DFT results

Be-doped zinc-blende ZnO (50% of cations replaced) (stress-free, one quasi-random Zn24Be24O48 cell) was studied in DFT (LDA) (remark: not checked against measurements), where its energy relative to the wurtzite-type (B4) structure equals -18.3 meV per formula unit. Within DFT (LDA), Gd-doped zinc-blende Ga0.75Sc0.25N (12.5% of cations replaced) (stress-free, one quasi-random Ga30Sc12Gd6N48 cell) (remark: not checked against measurements) is found to have an energy relative to the wurtzite-type (B4) structure of 66.9 meV per formula unit.